Calculated properties

When orthorhombic TaMo3S8 (tantalum molybdenum sulfide) (No. 44) (ε_[001] = -1%, uniaxial) is calculated with PBE+D3(BJ), the energy relative to the unstrained cell is 1.229 meV/atom and the uniaxial stress, positive in tension is -2.109 GPa. We ran MACE-MPA-0 (machine-learned potential) on gamma-Bi2Sn2O7 (ε_[001] = +1%, uniaxial) and found that its energy relative to the unstrained cell is 0.863 meV/atom and its uniaxial stress, positive in tension is 1.983 GPa. We ran PBEsol on Ta3VO10 (Pm) (+1.5% biaxial strain in the (100) plane, other dimensions held) and found that its energy relative to the unstrained cell is 8.994 meV/atom and its mean in-plane stress, positive in tension is 6.939 GPa. When Ge3Sn (P-3m1) (+0.8% biaxial strain in the (0001) plane) is calculated with r²SCAN, the energy relative to the unstrained cell is 1.471 meV/atom and the mean in-plane stress, positive in tension is 1.138 GPa. We ran rev-vdW-DF2 on CuGaO2 (Cmc21) (+1.6% uniaxial strain along [001], other dimensions held) and found that its energy relative to the unstrained cell is 1.048 meV/atom and its uniaxial stress, positive in tension is 1.868 GPa. When cubic InGa3Sb4 (indium gallium antimonide) (No. 215) (ε_biax = -1.5% in the (111) plane) is calculated with B3LYP (remark: doubtful: it includes the strain energy of another functional's geometry), the energy relative to the unstrained cell is 10.04 meV/atom. We ran LDA on trigonal Hg6S2Se3Te (No. 156) (ε_biax = +2% in the (0001) plane, all other strains zero) and found that its energy relative to the unstrained cell is 8.488 meV/atom and its mean in-plane stress, positive in tension is 2.351 GPa. We ran PET-MAD-S 1.6 (machine-learned potential) on trigonal MgIn2HfO6 (magnesium indium hafnium oxide) (No. 164) (ε_[11-20] = +0.75%, uniaxial) and found that its energy relative to the unstrained cell is 0.304 meV/atom and its uniaxial stress, positive in tension is 1.028 GPa. We ran bond-order (force field) on trigonal Cd3Se2Te (No. 156) (ε_[0001] = +1.5%, uniaxial) and found that its energy relative to the unstrained cell is 1.257 meV/atom and its uniaxial stress, positive in tension is 0.867 GPa. When trigonal HfTi2N3 (hafnium titanium nitride) (No. 164) (ε = -1.5% along [0001], all other strain components zero) is calculated with PET-OMat-S (machine-learned potential), the energy relative to the unstrained cell is 3.104 meV/atom and the uniaxial stress, positive in tension is -6.519 GPa. When orthorhombic TiNbSi4 (titanium niobium silicide) (No. 22) (ε_[001] = +1.5%, uniaxial) is calculated with SevenNet-l3i5 (machine-learned potential), the energy relative to the unstrained cell is 3.084 meV/atom and the uniaxial stress, positive in tension is 4.501 GPa. When tetragonal BaTiO3 (No. 99) (ε_biax = -1% in the (110) plane) is calculated with BLYP (remark: doubtful: it relaxed to a cell whose proportions differ from the given one's by over 8%), the energy relative to the unstrained cell is 2.080 meV/atom and the mean in-plane stress, positive in tension is -2.021 GPa. When hexagonal Sc-Hf compound ScHf3 (No. 194) (ε_[0001] = -0.8%, uniaxial) is calculated with PET-OMAD-S (machine-learned potential), the energy relative to the unstrained cell is 0.628 meV/atom and the uniaxial stress, positive in tension is -1.126 GPa. We ran PBE on monoclinic GeZrO4 (No. 11) (ε_[010] = -1%, uniaxial) and found that its energy relative to the unstrained cell is 0.725 meV/atom and its uniaxial stress, positive in tension is -1.671 GPa. We ran rev-vdW-DF2 on monoclinic Sn2OH2 (No. 12) (ε_biax = -1.5% in the (010) plane) and found that its energy relative to the unstrained cell is 1.858 meV/atom and its mean in-plane stress, positive in tension is -0.961 GPa. We ran GFN1-xTB (tight binding) on rhombohedral In6AlP4As3 (No. 160) (ε = +1% along [0001], all other strain components zero) and found that its energy relative to the unstrained cell is 0.854 meV/atom and its uniaxial stress, positive in tension is 1.035 GPa.